| formula | case | method | remark | d_S-H [Å] | d_S-C [Å] | adsorbate–surface S–Zr bond length [Å] | donated H-bond length (H···O) [Å] | vertical distance above the highest heavy atom of the adsorbate-free surface [Å] |
|---|---|---|---|---|---|---|---|---|
| bare m-ZrO2(-111) surface | S atom (bonded to H and C, and to Zr of the surface; donating an H bond to O) of intact adsorbed BuSH, coverage 0.75 per nm² | r2SCAN+rVV10 | at best metastable, as a reacted form is lower | 1.37 | 1.82 | 2.82 | 1.91 | 1.6 |